At the PBEsol on r²SCAN+rVV10 geometries level, a free-standing (101) film of 8 cation layers cut from polar orthorhombic (Pca21) ZrO2 (polar axis c, with 1 × (O added as a peroxide) on each face per 37 Å² cell) (remark: not checked against measurements; includes the effect of the field from its faces' net charge; the bare film is only metastable; it may have no barrier to the lower form; only metastable) shows a ΔE per O added as peroxide (from bare film + O2, ΔE < 0 favourable) of -0.059 eV.

At the LDA on r²SCAN+rVV10 geometries level, a free-standing (112) film of 8 cation layers cut from tetragonal (P42/nmc) Hf0.5Zr0.5O2 (indexed on a 3.6 × 3.6 × 5.2 Å cell, Hf and Zr in alternate planes, with 5 H2O taken up on each face per 37 Å² cell) (remark: the same calculation in r2SCAN+rVV10 missed its lab check; it may have no barrier to the lower form; rough, as the bare film leaves this phase; only metastable) shows an integral adsorption energy per H2O, starting from the uncovered film (negative for exothermic uptake) of -1.410 eV.